Simulation summary

1. A15 IrNb3, Lu substitutional on Nb, 8.33% Lu: HSE electronic DOS in a window of about ±0.4 eV centered on the Fermi energy 0.443 states/eV per atom